DFT results

## RuBi<sub>2</sub> (Fm-3m)
PET-OMat-S (machine-learned potential) results
Debye temperature Θ<sub>D</sub> from the average sound velocity: 169.5 K

## PdCuIn2 (P-6m2)
BEEF-vdW results
density of states N(E) averaged over approximately E<sub>F</sub> ± 0.2 eV: 0.442 states/eV per atom